DFT results

Within ωB97M-V//ωB97X-D3(BJ), the gas-phase insertion SiBr4 + SiCl2 → SiBr3SiBrCl2 is found to have a ΔH$_{rxn}$ at 298 K of -140.0 kJ/mol, a free enthalpy of reaction Δ$_{r}$G at 100 °C and 1 bar of -79.4 kJ/mol, a free enthalpy of reaction Δ$_{r}$G at 200 °C and 1 bar of -61.9 kJ/mol, a free enthalpy of reaction Δ$_{r}$G at 300 °C and 1 bar of -44.4 kJ/mol and a free enthalpy of reaction Δ$_{r}$G at 400 °C and 1 bar of -26.8 kJ/mol.

Within PBE0-D3(BJ), the gas-phase reaction AlH2I → AlH2 + I (remark: not checked against measurements) is found to have an enthalpy of reaction at 298 K of 344.0 kJ/mol and a reaction entropy at 298 K and 1 bar of 121 J/(mol K).

Within optB88-vdW//PBE0-D3(BJ), the gas-phase reaction CH3CH(CH3)NCHCHNC(CH2)CH3 → CH3CHNCHCHNC(CH2)CH3 + CH3 is found to have an enthalpy of reaction at 298 K of 261.0 kJ/mol.

the gas-phase reaction NbH3Cp2 → NbHCp2 + H2 was studied in r²SCAN-D4//PBE0-D3(BJ) (remark: not checked against measurements), where its enthalpy of reaction at 298 K equals 89.9 kJ/mol.

Within PW6B95-D3(BJ)//ωB97X-D3(BJ), the ligand redistribution VOCl$_{3}$(g) + BH$_{3}$(g) → VH(O)Cl$_{2}$(g) + BH$_{2}$Cl(g) (remark: not checked against measurements) is found to have a ΔH$_{rxn}$ at 298 K of 32.2 kJ/mol.

Within PBE0-D3(BJ), the gas-phase reaction Zr(nBu)(NMe2)3 → ZrH(NMe2)3 + C4H8 (C4H8: 1-butene) (remark: not checked against measurements) is found to have an enthalpy of reaction at 298 K of 120.6 kJ/mol and a reaction entropy at 298 K and 1 bar of 170 J/(mol K).

the gas-phase reaction CH3CH(CH3)NCHCHO → CH3CHCH2 + NHCHCHO was studied in ωB97M-V//PBE0-D3(BJ) (remark: not checked against measurements), where its enthalpy of reaction at 298 K equals 95.3 kJ/mol.

the protonolysis reaction GeH$_{4}$(g) + HCl(g) → GeH$_{3}$Cl(g) + H$_{2}$(g) was studied in PW6B95-D3(BJ)//ωB97X-D3(BJ), where its ΔH$_{rxn}$ at 298 K equals -56.5 kJ/mol.

Within ωB97M-V//PBE0-D3(BJ), the gas-phase reaction Hf(iBu)(OMe)3 → HfH(OMe)3 + Me2C=CH2 (remark: not checked against measurements) is found to have an enthalpy of reaction at 298 K of 99.5 kJ/mol, a Gibbs free energy change of the reaction at 298 K and 1 bar of 49 kJ/mol, a Gibbs free energy change of the reaction at 500 K and 1 bar of 12 kJ/mol and a Gibbs free energy change of the reaction at 700 K and 1 bar of -25 kJ/mol.

Within rev-vdW-DF2//PBE0-D3(BJ), the gas-phase reaction SiBr4 → SiBr3 + Br is found to have an enthalpy of reaction at 298 K of 345.1 kJ/mol.

the gas-phase abstraction In(CH3)3 + Cl → In(CH2)(CH3)2 + HCl was studied in r²SCAN-D4//ωB97X-D3(BJ), where its ΔH$_{rxn}$ at 298 K equals -26.5 kJ/mol.

Within r²SCAN-D4//PBE0-D3(BJ), the gas-phase reaction SrCp2 + NH3 → SrCp(NH2) + CpH (remark: not checked against measurements) is found to have an enthalpy of reaction at 298 K of 156.6 kJ/mol.

the gas-phase reaction Si2Cl6 → 2 SiCl3 was studied in RPBE//PBE0-D3(BJ) (remark: not checked against measurements), where its enthalpy of reaction at 298 K equals 250.7 kJ/mol.

the gas-phase reaction MoF6 + C6H5OH → Mo(OC6H5)F5 + HF (second reactant: a molecular model of a phenolic hydroxyl; surface modeled: an oxidised carbon mask, or a resist) was studied in PW6B95-D3(BJ)//ωB97X-D3(BJ) (remark: not checked against measurements), where its ΔH$_{rxn}$ at 298 K equals -33.9 kJ/mol.

the ligand redistribution GaF$_{3}$(g) + Zn(C$_{2}$H$_{5}$)$_{2}$(g) → Ga(C$_{2}$H$_{5}$)F$_{2}$(g) + Zn(C$_{2}$H$_{5}$)F(g) was studied in ωB97M-V//ωB97X-D3(BJ) (remark: not checked against measurements), where its ΔH$_{rxn}$ at 298 K equals -60.9 kJ/mol, its free enthalpy of reaction Δ$_{r}$G at 100 °C and 1 bar equals -66.1 kJ/mol, its free enthalpy of reaction Δ$_{r}$G at 200 °C and 1 bar equals -67.6 kJ/mol, its free enthalpy of reaction Δ$_{r}$G at 300 °C and 1 bar equals -69.0 kJ/mol and its free enthalpy of reaction Δ$_{r}$G at 400 °C and 1 bar equals -70.3 kJ/mol.

Within r²SCAN-D4//ωB97X-D3(BJ), the gas-phase abstraction reaction of ZrF$_{4}$ with SiH$_{3}$ to give ZrF$_{3}$ and SiH$_{3}$F (remark: the same calculation in ωB97M-V missed its lab check on transition metals' reaction enthalpies) is found to have a ΔH$_{rxn}$ at 298 K of 40.0 kJ/mol.

Within optB88-vdW//PBE0-D3(BJ), the gas-phase reaction Ni(Me-amd)2 → Ni(Me-amd) + Me-amd (Me-amd: N,N'-dimethylacetamidinate) (remark: not checked against measurements) is found to have an enthalpy of reaction at 298 K of 373.1 kJ/mol.

Within PBE0-D3(BJ)//ωB97X-D3(BJ), the protonolysis reaction SiCl$_{4}$(g) + CH$_{3}$OH(g) → SiCl$_{3}$OCH$_{3}$(g) + HCl(g) is found to have a ΔH$_{rxn}$ at 298 K of -23.9 kJ/mol.

Within PBE0-D3(BJ), the gas-phase reaction Ag(OEt) → AgH + MeCHO (remark: not checked against measurements) is found to have an enthalpy of reaction at 298 K of 26.6 kJ/mol and a reaction entropy at 298 K and 1 bar of 139 J/(mol K).

the gas-phase reaction SiHMe(OEt)2 → SiHMe(OH)(OEt) + C2H4 was studied in ωB97M-V//PBE0-D3(BJ) (remark: not checked against measurements), where its enthalpy of reaction at 298 K equals 57.0 kJ/mol, its Gibbs free energy change of the reaction at 298 K and 1 bar equals 9 kJ/mol, its Gibbs free energy change of the reaction at 500 K and 1 bar equals -26 kJ/mol and its Gibbs free energy change of the reaction at 700 K and 1 bar equals -60 kJ/mol.

Within ωB97M-V//ωB97X-D3(BJ), the gas-phase ligand exchange Nb((CH3)3CN)(N(CH3)2)3 + Al(CH3)3 → Nb((CH3)3CN)(N(CH3)2)2(CH3) + Al(N(CH3)2)(CH3)2 (remark: not checked against measurements) is found to have a ΔH$_{rxn}$ at 298 K of -3.0 kJ/mol, a free enthalpy of reaction Δ$_{r}$G at 100 °C and 1 bar of -7.4 kJ/mol, a free enthalpy of reaction Δ$_{r}$G at 200 °C and 1 bar of -9.2 kJ/mol, a free enthalpy of reaction Δ$_{r}$G at 300 °C and 1 bar of -11.0 kJ/mol and a free enthalpy of reaction Δ$_{r}$G at 400 °C and 1 bar of -12.9 kJ/mol.

Within PW6B95-D3(BJ)//ωB97X-D3(BJ), the ligand redistribution TaI$_{5}$(g) + Si$_{2}$H$_{6}$(g) → TaHI$_{4}$(g) + SiH$_{3}$SiH$_{2}$I(g) (remark: not checked against measurements) is found to have a ΔH$_{rxn}$ at 298 K of 25.9 kJ/mol.

the gas-phase abstraction Pt(CH3)2(cod) + Cl → Pt(CH2)(CH3)(cod) + HCl (cod: 1,5-cyclooctadiene) was studied in ωB97M-V//ωB97X-D3(BJ) (remark: this method missed its lab check on transition metals' reaction enthalpies), where its ΔH$_{rxn}$ at 298 K equals -26.3 kJ/mol, its free enthalpy of reaction Δ$_{r}$G at 100 °C and 1 bar equals -37.3 kJ/mol, its free enthalpy of reaction Δ$_{r}$G at 200 °C and 1 bar equals -40.5 kJ/mol, its free enthalpy of reaction Δ$_{r}$G at 300 °C and 1 bar equals -43.8 kJ/mol and its free enthalpy of reaction Δ$_{r}$G at 400 °C and 1 bar equals -47.1 kJ/mol.

the gas-phase reaction Al(C2H5)2(dmap) → Al(C2H5)(dmap) + C2H5 (dmap: 1-dimethylamino-2-propoxide) was studied in r²SCAN-D4//PBE0-D3(BJ) (remark: not checked against measurements), where its enthalpy of reaction at 298 K equals 306.0 kJ/mol.